First-principles data

diamond cubic Si, Ga_Si-Fe_i associate, charge 0, spin 3/2, about C3v symmetry, nucleus: Si with 4 Si at 2.34 to 2.36 Å, 4.79 Å from the atom with the most spin, mean of 3 alike
functional: HSE06
remark: the isotropic part lacks core polarization
²⁹Si isotropic hyperfine coupling constant: 2.99 MHz
anisotropic ²⁹Si hyperfine constant b (A∥ = a + 2b): -0.22 MHz